PET-OMAD-S (machine-learned potential) run on Ga3BNAs3 [Amm2, no. 38] (remark: without LO-TO splitting) finished: ω_max(Γ) = 659 cm^-1
SevenNet-0 (machine-learned potential) run on AlZnBSe4 [I-4, no. 82] finished: volume = 22.6 Å^3/atom
PET-OMat-S (machine-learned potential) run on PdV [P4/nmm, no. 129] finished: bulk modulus B0 = 179 GPa
r²SCAN run on SnPbYI7 [Cm] (remark: without LO-TO splitting) finished: ω_max(Γ) = 182 cm^-1
PBEsol+SOC run on FeRuPt4 [Cmmm] finished: calculated band gap Eg = 0.00 eV
PBEsol run on ScYO4 [Cm, no. 8], (010)-plane biaxial strain: -1% finished: static dielectric constant κ = 13.2
r²SCAN run on GaIn3N3Sb [Pm, no. 6] finished: calculated band gap Eg = 0.00 eV
PBEsol run on Sc3CoAl3Si2 [P-62m] finished: enthalpy of formation = -0.77 eV atom⁻¹